Computed values

Cu3Al (space group Pmmn, No. 59), chemical (antisite) disorder, long-range order parameter S = 0.00, with 1 fully ordered and 0 fully disordered, static lattice, directionally averaged by r²SCAN + Kubo-Greenwood on PBEsol geometries (remark: not checked against measurements; over 15% unsure, as the sampled cells differ) -> ρ_res 24.8 μΩ cm
Ta2N (space group P-3m1), randomly placed B atoms on N sites, 3.0 per 100 lattice sites, or 9% of the N sites, atoms at rest, averaged over directions by r²SCAN + Kubo-Greenwood on PBEsol geometries (remark: not checked against measurements; the extrapolation to zero broadening is over 20% unsure) -> ρ_res 7.7 μΩ cm, concentration-normalised residual resistivity of the defects 2.5 μΩ cm per % of sites
amorphous Co35Al65 (a-Co35Al65), quenched from the liquid, stationary atoms by r²SCAN + Kubo-Greenwood on PBEsol geometries (remark: this method missed its lab check on glasses; a learned potential made the glass) -> electrical resistivity in the T → 0 limit 220 μΩ cm
NiSi2 (space group Fm-3m, No. 225), randomly distributed C_Si substitutional defects, concentration 4% on the silicon sublattice, 2.9 per 100 sites overall, frozen ions, orientationally averaged by LDA + Kubo-Greenwood on PBEsol geometries (remark: not checked against measurements; over 15% unsure, as the sampled cells differ) -> ρ_res 20.6 μΩ cm, concentration-normalised residual resistivity of the defects 7.1 μΩ cm per % of sites
NiAl (space group Pm-3m, No. 221), random distribution of nickel vacancies, concentration 12% on the nickel sublattice, 6.1 per 100 sites overall, frozen ions, orientationally averaged by PBEsol + Kubo-Greenwood (remark: not checked against measurements) -> ρ_res 20.3 μΩ cm, concentration-normalised residual resistivity of the defects 3.3 μΩ cm per % of sites
Ir (space group Fm-3m, No. 225), randomly distributed Si_Ir substitutional defects, 12.0 defects per 100 lattice sites, static lattice, directionally averaged by r²SCAN + Kubo-Greenwood on PBEsol geometries (remark: not checked against measurements) -> ρ_res 59.0 μΩ cm, concentration-normalised residual resistivity of the defects 4.9 μΩ cm per % of sites
NiSi (space group Pnma, No. 62), randomly distributed P_Si substitutional defects, concentration 12% on the silicon sublattice, 6.2 per 100 sites overall, frozen ions, orientationally averaged by PBEsol + Kubo-Greenwood (remark: not checked against measurements; the extrapolation to zero broadening is over 20% unsure) -> ρ_res 13.3 μΩ cm, concentration-normalised residual resistivity of the defects 2.1 μΩ cm per % of sites
WC (space group P-6m2), randomly placed B atoms on C sites, 11.8 per 100 lattice sites, or 24% of the C sites, atoms at rest, averaged over directions by r²SCAN + Kubo-Greenwood on PBEsol geometries (remark: not checked against measurements; the extrapolation to zero broadening is over 20% unsure) -> ρ_res 30.5 μΩ cm, concentration-normalised residual resistivity of the defects 2.6 μΩ cm per % of sites
MoSi2 (space group I4/mmm), randomly placed B atoms on Si sites, 3.2 per 100 lattice sites, or 5% of the Si sites, atoms at rest, averaged over directions by r²SCAN + Kubo-Greenwood on PBEsol geometries (remark: not checked against measurements; over 15% unsure, as the sampled cells differ; the extrapolation to zero broadening is over 20% unsure; the cells have too few levels near the Fermi level for a sure extrapolation; may be somewhat high, as the method gives the perfect crystal a resistivity too; the host has few or slow carriers, so it may be off severalfold) -> ρ_res 19.8 μΩ cm, concentration-normalised residual resistivity of the defects 6.2 μΩ cm per % of sites
LiAl (space group Fd-3m, No. 227), chemical (antisite) disorder, long-range order parameter S = 0.75, with 1 fully ordered and 0 fully disordered, static lattice, directionally averaged by r²SCAN + Kubo-Greenwood on PBEsol geometries (remark: not checked against measurements) -> ρ_res 103 μΩ cm
RuAl (space group Pm-3m, No. 221), randomly distributed Ru_Al substitutional defects, concentration 6% on the aluminum sublattice, 2.8 per 100 sites overall, frozen ions, orientationally averaged by LDA + Kubo-Greenwood on PBEsol geometries (remark: not checked against measurements; run without spin, though such a defect may be magnetic) -> ρ_res 24.5 μΩ cm, concentration-normalised residual resistivity of the defects 8.7 μΩ cm per % of sites
IrSi (space group Pnma, No. 62), randomly distributed Ir_Si substitutional defects, concentration 12% on the silicon sublattice, 6.0 per 100 sites overall, frozen ions, orientationally averaged by LDA + Kubo-Greenwood on PBEsol geometries (remark: not checked against measurements; part may come from the host's own distortion; a cell changed shape, which a film might not allow) -> ρ_res 214 μΩ cm, concentration-normalised residual resistivity of the defects 36 μΩ cm per % of sites
CuAl (space group C2/m), randomly placed Al atoms on Cu sites, 3.0 per 100 lattice sites, or 6% of the Cu sites, atoms at rest, averaged over directions by r²SCAN + Kubo-Greenwood on PBEsol geometries (remark: not checked against measurements; the extrapolation to zero broadening is over 20% unsure) -> ρ_res 9.0 μΩ cm, concentration-normalised residual resistivity of the defects 3.0 μΩ cm per % of sites
amorphous Ir80Al20 (a-Ir80Al20), quenched from the liquid, stationary atoms by PBEsol + Kubo-Greenwood (remark: the same calculation in r2SCAN missed its lab check on glasses; a learned potential made the glass) -> electrical resistivity in the T → 0 limit 118 μΩ cm
TiN (space group Fm-3m), randomly placed O atoms on N sites, 12.0 per 100 lattice sites, or 24% of the N sites, atoms at rest, averaged over directions by LDA + Kubo-Greenwood on PBEsol geometries (remark: not checked against measurements) -> ρ_res 34.8 μΩ cm, concentration-normalised residual resistivity of the defects 2.9 μΩ cm per % of sites
Al6Re (space group Cmcm, No. 63), random distribution of aluminum vacancies, concentration 7% on the aluminum sublattice, 6.1 per 100 sites overall, frozen ions, orientationally averaged by LDA + Kubo-Greenwood on PBEsol geometries (remark: not checked against measurements; the perfect host distorts too; many defects may have changed form on relaxing; not fully relaxed) -> ρ_res 137 μΩ cm, concentration-normalised residual resistivity of the defects 22 μΩ cm per % of sites